First-principles data

| Compound | Symmetry | Case | Method | Remark | Result |
|---|---|---|---|---|---|
| KAg2PO3S | Cm | - | M05-2X | - | calculated smallest direct gap 5.890 eV |
| YTl2BiSeS3 | Pm | - | GW (G₀W₀@PBEsol) | - | calculated band gap 1.28 eV |
| ZnCdSSe | Cm | - | HSE06 | - | volume 24.3 Å³ per atom |
| RbBe2F5 | C2 | sheared by +6.75% between the [001] and [010] axes | PBEsol+D3(BJ) | - | energy relative to the unstrained cell 3.568 meV/atom; shear stress 1.269 GPa |
| Ba6HfO8 | Fm-3m | pressurized to 4 GPa | PBEsol | - | volume 19.3 Å³ per atom |
| SrZnSi | P6_3/mmc | - | PET-OMat-S (machine-learned potential) | without LO-TO splitting | highest zone-center phonon 281 cm⁻¹ |
| Ru2PtCu2Al3 | Cmm2 | - | PET-MAD-S 1.6 (machine-learned potential) | - | formation energy -0.36 eV per atom |
| Cu4SSeTe2 | P3m1 | +3% biaxial strain in the (10-10) plane | MACE-MPA-0 (machine-learned potential) | - | energy relative to the unstrained cell 6.999 meV/atom; mean in-plane stress, positive in tension 1.681 GPa |
| AgInAu2Sn2 | R3m | - | PBEsol | without LO-TO splitting | highest zone-center phonon 149 cm⁻¹ |
| PbCdSTe | Cm | - | PET-MAD-S 1.6 (machine-learned potential) | - | lowest optical phonon at the zone centre (negative if imaginary) 33.92 cm⁻¹ |
| Y3CuGa2Al3 | P-62m | - | LDA | - | density of states within about 0.2 eV of the Fermi level 0.403 states/eV per atom |
| Mg2Hf3ZrIn6 | I4mm | - | r2SCAN | - | formation energy -0.22 eV per atom |